Computed values

We ran PBEsol on r2SCAN geometries on Zn on Cu's site in CuAl2 in I4/mcm (remark: not checked against measurements) and found that its solution energy of Zn relative to bulk Zn and bulk Cu is 0.57 eV.

When the reaction Mo(CH2CHCH2)Cp(CO)2* → Mo(CH2CHCH2)Cp(CO)* + CO* on Mo(110) precovered with 1.1 (Cp) per nm² (1.75 nm² cell) is calculated with rev-vdW-DF2 (remark: this method missed its lab check on clean surfaces' barriers; it may split as it lands), the forward activation barrier from the adsorbed reactant is 0.31 eV.

We ran rev-vdW-DF2 on r2SCAN+rVV10 geometries on the reaction Si-O + H2S → Si-SH + H-O of one molecule with one Si-O bond in non-crystalline SiO2 (attack on the Si of an SiO4 unit at one 1.64 Å bond chosen for a low saddle point, leaving O shared by 2 Si with a bridging angle of 128°) (remark: not checked against measurements; a learned potential made the glass) and found that its E(pre-reaction complex) − E(empty glass) − E(free molecule) is -0.31 eV.

We ran LAK on r2SCAN geometries on a Zn atom (bonded to 4 O; to 5 O without the defect; 2.36 Å from the defect) at an O vacancy (charge +2; the missing O was bonded to 2 Ga and 3 Zn; nearest metals Zn at 2.1 Å, Ga at 2.2 Å, Zn at 2.4 Å, Zn at 2.4 Å and Ga at 2.8 Å) in InGaZnO4 (amorphous, low density, 5.53 g/cm³) (remark: such values missed their lab check; a learned potential made the glass; includes a lasting rearrangement of the glass) and found that its ⁶⁷Zn quadrupolar coupling constant C_Q is 15.9 MHz.

When the reaction [C6H5N]H* + Mo(NtBu)2(NMe2)2 → [C6H5N]Mo(NtBu)2(NMe2)* + HNMe2 (Mo(NtBu)2(NMe2)2 = bis(tert-butylimido)bis(dimethylamido)molybdenum) at a full inhibitor layer of aniline (bound by aniline + OH* → C6H6N* + H2O; 4.5 per nm²), less one molecule per cell, on amorphous Al2O3 with 7.2 OH/nm² (1.11 nm² supercell) is calculated with rev-vdW-DF2//r2SCAN+rVV10 (remark: not checked against measurements; one patch of a glass that a learned potential made; the slab has a lower form), the transition-state energy referenced to the reactants at infinite separation is 2.11 eV, the reaction energy from the separated reactants to the adsorbed products is 1.75 eV and the reaction energy to the fully separated products, referenced to the separated reactants is 1.52 eV.

When atomic H on I-precovered Rh(111) (4.0 I/nm²) (surface cell area 1.01 nm²) is calculated with r2SCAN+rVV10//rev-vdW-DF2 (remark: the same calculation in rev-vdW-DF2 missed its lab check on clean surfaces; the slab's lower magnetic state isn't used), the H2(g)-referenced formation energy is -0.47 eV and the change in E_ads with respect to the pristine surface (positive = less strongly bound) is 0.16 eV.

When the elementary step Mo(NH)Cl* + H* → Mo(NH)* + HCl* on β-Mo2N(001) with mixed Mo/N termination is calculated with optB88-vdW//rev-vdW-DF2 (remark: the same calculation in rev-vdW-DF2 missed its lab check; the program warned about an electronic state; probably too high; only an estimate, as no saddle converged), the energy barrier measured from the isolated adsorbed reactants is 2.99 eV.

When Hg(NH2OH)(H2O)5²⁺ (aq) (octahedral, singlet, ligand bound by 1 amine N, protonated at O on N; ligand, in any protonation state: hydroxylamine) is calculated with ωB97M-V/SMD//B3LYP-D4 with 12 explicit outer waters, the Σq_IAO(outer H2O) is 0.53 e.

We ran optB88-vdW//rev-vdW-DF2 on an adlayer of atomic C on Mo/Si-terminated tetragonal MoSi2(110) (1.25 nm² cell) (remark: not checked against measurements; lies above a mixture of thinner and denser layers in rev-vdW-DF2) and found that its average formation energy per adsorbed species at 4.8 per square nanometre, relative to CH4 and H2 in the gas phase is 1.96 eV.

We ran PBEsol ΔSCF on r2SCAN+rVV10 geometries on a C atom (bonded to 3 H and Al; one of 2 alike) of intact adsorbed AlHMe2 on Ru(0001), with a quarter layer of O in hcp hollows (2×2) (coverage 0.99 per nm²) (remark: not checked against measurements; partly dissociated, with a bond stretched by over 18%; at best metastable, as a reacted form is lower) and found that its core-level C 1s binding-energy shift (relative to C bonded to 3 H and Al in gaseous AlHMe2, after adding the adsorbate-free surface's work function) is -1.77 eV.

When the reaction Hf(NMe2)4 → C8H23HfN4* + H* (by C-H scission; Hf(NMe2)4 = tetrakis(dimethylamido)hafnium) at a full inhibitor layer of 1,2,4-triazole (bound by triazole → C2H2N3* + ½ H2; 5.4 per nm²) on clean copper (111) surface (1.48 nm² supercell) is calculated with optB88-vdW//r2SCAN+rVV10 (remark: not checked against measurements; the inhibitors move aside, over an unknown barrier), the transition-state energy referenced to the reactants at infinite separation is -0.80 eV, the activation energy from the adsorbed state is 1.40 eV and the reaction energy from the separated reactants to the adsorbed products is -2.12 eV.

When a Ta interstitial (Ta(i)) in Si (overall spin moment 2 μB when the defect charge is +1, 1 μB when it is 0) is calculated with DD-r2SCAN (remark: the spin is unsure; such values missed their lab check), the Franck–Condon shift dFC in charge state +1, from the geometry of charge state 0 is 0.08 eV, the dimensionless Huang–Rhys coupling constant S for the defect relaxing in charge state +1 from its charge 0 geometry is 3.3, the effective mode energy in charge state +1, one-dimensional +1/0 configuration coordinate is 24 meV, the Franck–Condon shift dFC in charge state 0, from the geometry of charge state +1 is 0.08 eV, the dimensionless Huang–Rhys coupling constant S for the defect relaxing in charge state 0 from its charge +1 geometry is 3.2 and the effective mode energy in charge state 0, one-dimensional +1/0 configuration coordinate is 25 meV.

We ran HSE06 on r2SCAN geometries on an O atom (bonded to 2 In, 1 Ga and 1 Zn; 2.71 Å from the defect) at an O vacancy holding one H (charge +1; as H on metal; the missing O was bonded to 1 In, 1 Ga and 1 Zn; nearest metals Ga at 1.7 Å, Zn at 2.1 Å, In at 2.1 Å, In at 3.6 Å and In at 3.8 Å) in amorphous In-Ga-Zn oxide (In:Ga:Zn = 2:1:1) (remark: such values missed their lab check; a learned potential made the glass) and found that its ¹⁷O quadrupolar coupling constant C_Q is -1.80 MHz.

We ran ωB97M-V/SMD//B3LYP-D4 on the second intermediate (IM2) in the aqueous-phase, H3PO4-promoted hydrolysis of the Si-N bond of silicon nitride modeled as the cluster Si(NH2)F2-NH2 (3 further explicit waters, etchant at 1 mol/L, associative path; at this point: adduct) and found that its Si-N Wiberg bond order (bond to the leaving group) is 0.51, its IAO charge on the central Si atom is 1.98 e, its IAO charge q(N) of the leaving atom is -0.78 e and its bond order (Wiberg) of the new Si–O linkage is 0.69.

When the gas-phase reaction GeH3(NHMe) → GeH3 + NHMe is calculated with ωB97M-V//PBE0-D3(BJ) (remark: not checked against measurements), the bond dissociation enthalpy (BDE) at 298 K is 316.2 kJ/mol, the Gibbs free energy of reaction at 298 K and 1 bar is 269 kJ/mol, the Gibbs free energy of reaction at 500 K and 1 bar is 236 kJ/mol and the Gibbs free energy of reaction at 700 K and 1 bar is 204 kJ/mol.

We ran optB88-vdW//r2SCAN+rVV10 on the reaction CoCp2 → C10H9Co* + H* (by C-H scission; CoCp2 = bis(cyclopentadienyl)cobalt) at a full inhibitor layer of aniline (bound by aniline → C6H6N* + ½ H2; 2.0 per nm²), less one molecule per cell, on clean cobalt (0001) surface (1.47 nm² supercell) (remark: not checked against measurements; an unconfirmed saddle) and found that its transition-state energy referenced to the reactants at infinite separation is -0.83 eV, its activation energy from the adsorbed state is 0.35 eV and its inhibitor-induced shift in transition-state energy (inhibited minus uninhibited surface, each at its best site) is 0.19 eV.